| Compound | System | Functional | Remark | Result |
|---|---|---|---|---|
| Hacac/Ru(101̄1) | Hacac: acetylacetone (enol) | rev-vdW-DF2 | this method missed its lab check | binding energy to the surface (negative if bound) -2.14 eV; E_form (ref. CH₄(g), H₂O(g), H₂(g)) 3.16 eV |
| Ta(NMe2)5 adsorbed on Si(100)-(2×1), with one Cl on each dimer atom | molecularly adsorbed at 0.85 per nm² | HSE06-D3//r2SCAN+rVV10 | not checked against measurements; the gap nearly closes, so it's sensitive to the cell and method | ΔE_ads (negative means binding) -0.75 eV |
| SiCl₄ adsorbate on a hydroxylated monoclinic HfO₂(1̄11) surface with terminal and bridging OH coverages of 2.3 and 2.3 per nm², respectively | molecularly adsorbed at 0.76 per nm² | HSE06-D3//r2SCAN+rVV10 | not checked against measurements; at best metastable, as a reacted form is lower in r2SCAN+rVV10 | ΔE_ads (negative means binding) -1.50 eV |
| AlMe2Cl adsorbed on amorphous SiO2 with 4.1 F per nm² | molecularly adsorbed at 0.69 per nm² | rev-vdW-DF2//r2SCAN+rVV10 | not checked against measurements; one small patch, and a learned potential made the glass; counts from the monomer, though the vapour can be largely dimers; the surface is metastable, as it has a lower form; at best metastable, as a reacted form is lower in r2SCAN+rVV10 | ΔE_ads (negative means binding) -0.55 eV |
| EtOH adsorbed on amorphous Al2O3 with 7.2 F per nm² | molecularly adsorbed at 0.90 per nm² | RPBE-D3//r2SCAN+rVV10 | not checked against measurements; one small patch, and a learned potential made the glass; the surface is metastable, as it has a lower form | ΔE_ads (negative means binding) -1.49 eV |
| C2H6 adsorbed on Mo/N-terminated β-Mo2N(001) | - | RPBE//rev-vdW-DF2 | the same calculation in rev-vdW-DF2 missed its lab check | binding energy to the surface (negative if bound) 0.25 eV; E_f (vs. CH₄(g), H₂(g)) 1.07 eV |
| SiH3OC(CF3)(CHC(CF3)(O)) adsorbed on Ir(111) | - | optB88-vdW//rev-vdW-DF2 | the same calculation in rev-vdW-DF2 missed its lab check; some starts fell apart, so it may be short-lived | binding energy to the surface (negative if bound) -0.32 eV; formation energy relative to H₂O(g), CH₄(g), SiH₄(g), HF(g) and H₂(g) 8.90 eV |
| Al(CH3)2Cl adsorbed on Al/Ni-terminated NiAl(110) precovered with 12.8 Al per nm² | 0.94 nm² cell | optB88-vdW//rev-vdW-DF2 | the same calculation in rev-vdW-DF2 missed its lab check on clean surfaces | binding energy to the surface (negative if bound) -1.27 eV; weakening of adsorption relative to the clean surface (positive if weaker) -0.06 eV |
| acetic acid adsorbed on Si0.5Ge0.5(100), with OH on each dimer's Si and H on its Ge, on alternate sides of the row | molecularly adsorbed at 0.82 per nm² | r2SCAN+rVV10 | not checked against measurements; one random arrangement of the alloy; at best metastable, as a reacted form is lower in r2SCAN+rVV10 | ΔE_ads (negative means binding) -0.92 eV |
| adsorbed SiH₂I₂ on Si–Ti-terminated C54-TiSi₂(131) (lattice constants ordered a < b < c) | - | r2SCAN+rVV10//rev-vdW-DF2 | the same calculation in rev-vdW-DF2 missed its lab check; an adsorbate has partly split; some starts fell apart, so it may be short-lived | binding energy to the surface (negative if bound) -2.24 eV; E_form (ref. HI(g), SiH₄(g), H₂(g)) -3.64 eV |
| Sn(NMe2)4 adsorbed on bare Cu(111) | molecularly adsorbed at 0.67 per nm² | r2SCAN+rVV10 | this method missed its lab check; partly dissociated, with a bond stretched by over 18%; at best metastable, as a reacted form is lower in r2SCAN+rVV10 | ΔE_ads (negative means binding) -2.51 eV |
| NHNH adsorbed on Mo(110) | - | RPBE//rev-vdW-DF2 | the same calculation in rev-vdW-DF2 missed its lab check | binding energy to the surface (negative if bound) -2.76 eV; E_f (vs. NH₃(g), H₂(g)) 0.49 eV |
| C₂H₄/Co(0001), clean surface | molecularly adsorbed at 1.19 per nm² | vdW-DF2 | the same calculation in r2SCAN+rVV10 missed its lab check | ΔE_ads (negative means binding) -0.32 eV |
| SiF₄ on a clean germanium (100) surface, p(2×2) reconstruction with asymmetric (buckled) dimers | molecularly adsorbed at 0.78 per nm² | HSE06-D3//r2SCAN+rVV10 | the same calculation in r2SCAN+rVV10 missed its lab check | ΔE_ads (negative means binding) -0.36 eV |
| H₂/NiSi(010) adsorption system, bare substrate, Pnma axes with b < a and b < c | molecularly adsorbed at 0.89 per nm² | RPBE | not checked against measurements; the thin slab distorts; the surface is metastable, as it has a lower form | ΔE_ads (negative means binding) -0.03 eV |
| atomic H adsorbed on fluorinated bixbyite Y2O3(111), with 3.1 bridging F per nm² | coverage of 0.52 × 10¹⁴ cm⁻² | rev-vdW-DF2//r2SCAN+rVV10 | not checked against measurements | ΔE_ads (negative means binding) -1.30 eV; adsorption energy relative to ½ H₂ 1.13 eV |
| WCl6 adsorbed on bare CoSi2(111), ending in a Si-Co-Si trilayer | coverage 0.91 per nm², intact | rev-vdW-DF2 | not checked against measurements; at best metastable, as a reacted form is lower in r2SCAN+rVV10 | ΔE_ads (negative means binding) -1.41 eV |
| Cl(ads) on CoSi(100), Co/Si-terminated | - | r2SCAN+rVV10//rev-vdW-DF2 | the same calculation in rev-vdW-DF2 missed its lab check; the slab's lower magnetic state isn't used | binding energy to the surface (negative if bound) -3.55 eV; E_f (vs. HCl(g), H₂(g)) -1.28 eV |
| 3-hexyne adsorbed on hydroxylated monoclinic ZrO2(-111), with 4.5 bridging OH per nm² | coverage 0.75 per nm², intact | RPBE-D3//r2SCAN+rVV10 | not checked against measurements | ΔE_ads (negative means binding) -0.81 eV |
| Al(dmap)(CH3)2 adsorbed on Al-terminated θ-CuAl2(001) | dmap: 1-dimethylamino-2-propoxide | optB88-vdW//rev-vdW-DF2 | the same calculation in rev-vdW-DF2 missed its lab check | binding energy to the surface (negative if bound) -1.77 eV; reaction energy of formation from solid aluminum and the gases CH₄, H₂O, NH₃ and H₂ 2.13 eV |
| N2 adsorbed on bare AlN(10-10) | coverage 1.08 per nm², intact | HSE06-D3//r2SCAN+rVV10 | not checked against measurements | ΔE_ads (negative means binding) -0.46 eV |
| WF6 adsorbed on bare Pd(111) | coverage 0.95 per nm², intact | rev-vdW-DF2 | the same calculation in r2SCAN+rVV10 missed its lab check | ΔE_ads (negative means binding) -0.33 eV |
| N2 adsorbed on hydroxylated anatase TiO2(001), with 4.7 terminal OH per nm² | coverage 0.78 per nm², intact | r2SCAN+rVV10 | not checked against measurements; the real surface's reconstruction is left out | ΔE_ads (negative means binding) -0.18 eV |
| Hf(NMe2)4 adsorbed on TiN(111), with a full layer of NH in the places of the next N | molecularly adsorbed at 0.68 per nm² | rev-vdW-DF2 | not checked against measurements; an idealized termination | ΔE_ads (negative means binding) -0.71 eV |
| aniline adsorbed on a free monolayer of MoS2, with one top S in 16 missing | molecularly adsorbed at 0.72 per nm² | rev-vdW-DF2//r2SCAN+rVV10 | not checked against measurements | ΔE_ads (negative means binding) -0.61 eV |
| MoOCl₄/Mo₅Si₃(110) (Si-terminated) | - | RPBE//rev-vdW-DF2 | the same calculation in rev-vdW-DF2 missed its lab check | binding energy to the surface (negative if bound) -1.52 eV; formation energy relative to Mo(s), HCl(g), H₂O(g) and H₂(g) -2.20 eV |
| O3 adsorbed on θ-TaN(0001), with a full layer of NH in the places of the next N | coverage 1.12 per nm², intact | vdW-DF2 | not checked against measurements; an idealized termination; at best metastable, as a reacted form is lower in r2SCAN+rVV10 | ΔE_ads (negative means binding) -1.35 eV |
| adsorbed SiF₂I₂ on the Ru/Si-terminated (110) surface of CsCl-type RuSi | - | rev-vdW-DF2 | this method missed its lab check; an adsorbed state has a lower form, perhaps behind a barrier | binding energy to the surface (negative if bound) -0.87 eV; energy of formation from HF(g), SiH₄(g), HI(g) and H₂(g) -4.63 eV |
| SiH2I2 adsorbed on Mo/Si-terminated tetragonal MoSi2(110) | - | optB88-vdW//rev-vdW-DF2 | the same calculation in rev-vdW-DF2 missed its lab check | binding energy to the surface (negative if bound) -2.70 eV; E_form (ref. HI(g), SiH₄(g), H₂(g)) -4.07 eV |